DFT results

With HSE06, we obtain for Bi4Cu4W7TeO32 in P1 a net spin moment of 0.0 μB/atom.
With r²SCAN+rVV10, we obtain for La3Co2Sn7 in Cmmm a net spin moment of 0.1 μB/atom.
With r2SCAN, we obtain for Nb3SnH in Ama2 a net spin moment of 0.0 μB/atom.
Calculations on BaBi2F8 in C2/m with r²SCAN+rVV10 yield a net spin moment of 0.0 μB/atom.
Calculations on Sm8Pd7BiSb16 in I-4m2 with r2SCAN (remark: 4f moments left out) yield a net spin moment of 0.0 μB/atom.
Calculations on CuGePTe in R3m with r²SCAN+rVV10 yield a net spin moment of 0.0 μB/atom.
Calculations on LiSnN in P6_3mc with r²SCAN+rVV10 yield a net spin moment of 0.0 μB/atom.
Calculations on Cu3AuGa4Te8 in P1 with r²SCAN+rVV10 yield a net spin moment of 0.0 μB/atom.
With r²SCAN+D4, we obtain for Bi8Se3 in R-3m a net spin moment of 0.0 μB/atom.
Calculations on Cd3BeS4 in P-43m with r²SCAN+rVV10 yield a net spin moment of 0.0 μB/atom.
With r2SCAN, we obtain for rock-salt TiB in Fm-3m a net spin moment of 0.0 μB/atom.
With HSEsol, we obtain for ordered Mg0.25Hg0.0625Cd0.5Zn0.1875Te in I-4 a net spin moment of 0.0 μB/atom.
With r2SCAN, we obtain for Cu2ScTe3 in C2/m a net spin moment of 0.0 μB/atom.
With r²SCAN+U, we obtain for kutnohorite CaMn(CO3)2 a net spin moment of 0.0 μB/atom.
Calculations on Ba2Ir3O9 in I23 with r2SCAN yield a net spin moment of 0.0 μB/atom.
With r2SCAN, we obtain for Hf5Se4 in I4/m a net spin moment of 0.0 μB/atom.
Calculations on Hf3AlC2 MAX phase with r2SCAN yield a net spin moment of 0.0 μB/atom.
Calculations on Nd2Ga2Sb in R-3m with r2SCAN (remark: 4f moments left out) yield a net spin moment of 0.0 μB/atom.
With r2SCAN, we obtain for TaAl3 in C2/m a net spin moment of 0.0 μB/atom.
Calculations on Ca3Al2O6 in R-3m with r²SCAN+rVV10 yield a net spin moment of 0.0 μB/atom.
With HSEsol, we obtain for In6WO12 in R-3 a net spin moment of 0.0 μB/atom.
With r2SCAN, we obtain for Sr3Al8 in Immm a net spin moment of 0.0 μB/atom.
With r²SCAN+D4, we obtain for GeAs2Se4 in R-3m a net spin moment of 0.0 μB/atom.
Calculations on Mg2RhIn5 in P4/mmm with r2SCAN yield a net spin moment of 0.0 μB/atom.
Calculations on NbSb2 in C2/m with HSE06 yield a net spin moment of 0.0 μB/atom.
With r2SCAN, we obtain for Li2Pd2H in P4/mmm a net spin moment of 0.0 μB/atom.
With r²SCAN+rVV10, we obtain for PbTi2O6 in Pbcn a net spin moment of 0.0 μB/atom.
With HSE06, we obtain for LuMoO4 in P-1 a net spin moment of 0.0 μB/atom.
Calculations on PrNi2Pt3 in P6/mmm with r2SCAN (remark: 4f moments left out; the magnetic order is undecided) yield a net spin moment of 0.0 μB/atom.
Calculations on LuNiIr in Imma with r2SCAN yield a net spin moment of 0.0 μB/atom.
Calculations on Ba7SnTa32O88 in P312 with r2SCAN yield a net spin moment of 0.0 μB/atom.
With r2SCAN, we obtain for DyTaO4 in P2/c (remark: 4f moments left out) a net spin moment of 0.0 μB/atom.